DFT results

- tetragonal BaMnNi<sub>3</sub>ZnGaGeAs (P4/nmm): r2SCAN net magnetic moment 0.00 μB per atom